Simulation summary

We ran r²SCAN on K5AsS4Br2 [Amm2] and found that its bandgap (r2SCAN, SOC not included) is 2.56 eV. We ran r²SCAN on the lithium lead palladium chloride Li₂PbPdCl₈ [P-1, triclinic] and found that its bandgap (r2SCAN, SOC not included) is 0.76 eV.